Calculated properties

When NbWCu2Al4 (C222) (C222 order) is calculated with hybrid DFT (HSE06), the electronic DOS in a window of about ±0.4 eV centered on the Fermi energy is 0.415 states/eV per atom.

We ran HSE06+BSE on thortveitite-type dimagnesium diphosphate and found that its optical reflectance for 589 nm light is 6.961 % and its real part of the complex refractive index at 589 nm is 1.717. Experimentally, Mg2P2O7 (monoclinic, P21/c) has a refractive index of 1.604 (at 589 nm).